rhombohedral ordered Ag$_{3}$Ga$_{0.5}$Al$_{0.5}$ (space group #148) by DFT-r2SCAN => L* 89, CIELAB a* 0.00, CIELAB b* 4, chroma C* 4
orthorhombic Rh$_{2}$WZn$_{2}$ (space group #65) by DFT-r2SCAN => L* 84, CIELAB a* 0.00, CIELAB b* -1, chroma C* 1
Ta2MoB2 (space group P4/mbm) by DFT-r2SCAN => L* 77, CIELAB a* 4, CIELAB b* 0.00, chroma C* 4
monoclinic Al$_{2}$GaLa$_{8}$ (space group #12) by DFT-r2SCAN => L* 84, CIELAB a* 1, CIELAB b* -1, chroma C* 2
cubic Ga$_{2}$IrLi (space group #225) by DFT-r2SCAN => L* 70, CIELAB a* 12, CIELAB b* -2, chroma C* 12
orthorhombic Ba$_{4}$GaPd$_{3}$ (space group #25) by DFT-r2SCAN => L* 72, CIELAB a* 1, CIELAB b* 1, chroma C* 2
monoclinic AgCaCu (space group #14) by DFT-r2SCAN => L* 85, CIELAB a* 0.00, CIELAB b* 9, chroma C* 9
rhombohedral Co$_{2}$IrNiSc$_{4}$ (space group #166) by DFT-r2SCAN => L* 72, CIELAB a* 5, CIELAB b* -1, chroma C* 5
orthorhombic AlSi$_{3}$Y$_{3}$ (space group #63) by DFT-r2SCAN => L* 74, CIELAB a* 2, CIELAB b* 1, chroma C* 2
orthorhombic Ba$_{2}$In$_{4}$PdRh (space group #38) by DFT-r2SCAN => L* 75, CIELAB a* 3, CIELAB b* 1, chroma C* 3
orthorhombic AuBa$_{3}$In (space group #69) by DFT-r2SCAN => L* 77, CIELAB a* -3, CIELAB b* 8, chroma C* 9
tetragonal Al$_{4}$GePd$_{3}$Sr$_{2}$ (space group #115) by DFT-r2SCAN => L* 86, CIELAB a* -1, CIELAB b* 8, chroma C* 8
tetragonal Al$_{2}$IrTa (space group #123) by DFT-r2SCAN => L* 79, CIELAB a* 2, CIELAB b* 1, chroma C* 2
monoclinic Ga$_{2}$PdPt$_{2}$ (space group #12) by DFT-r2SCAN => L* 80, CIELAB a* 2, CIELAB b* 5, chroma C* 5
orthorhombic Au$_{2}$La$_{3}$Ru (space group #65) by DFT-r2SCAN => L* 80, CIELAB a* -2, CIELAB b* 5, chroma C* 5
Pd15PtZn4 (space group P4/mmm) by DFT-r2SCAN => L* 84, CIELAB a* 1, CIELAB b* 3, chroma C* 3
hexagonal InPt$_{2}$Sc$_{4}$ (space group #194) by DFT-r2SCAN => L* 72, CIELAB a* 5, CIELAB b* 8, chroma C* 9
rhombohedral Ag$_{2}$Ca$_{2}$Zn$_{15}$ (space group #166) by DFT-r2SCAN => L* 86, CIELAB a* 0.00, CIELAB b* -1, chroma C* 1
rhombohedral CaGaPd$_{4}$Zn$_{2}$ (space group #166) by DFT-r2SCAN => L* 80, CIELAB a* 4, CIELAB b* 10, chroma C* 10
monoclinic Mo$_{2}$Nb$_{5}$W$_{5}$ (space group #12) by DFT-r2SCAN => L* 80, CIELAB a* 2, CIELAB b* 0.00, chroma C* 2
KAu3Si2 (space group C2/m) by DFT-r2SCAN => L* 75, CIELAB a* 0.00, CIELAB b* 6, chroma C* 6
tetragonal Ga$_{3}$Ru$_{4}$Ta (space group #139) by DFT-r2SCAN => L* 72, CIELAB a* 4, CIELAB b* -5, chroma C* 6
hexagonal CoNiP (space group #189) by DFT-r2SCAN => L* 77, CIELAB a* -2, CIELAB b* 1, chroma C* 3
hexagonal Ag$_{2}$Mg$_{3}$PdY$_{3}$ (space group #189) by DFT-r2SCAN => L* 84, CIELAB a* -3, CIELAB b* 15, chroma C* 15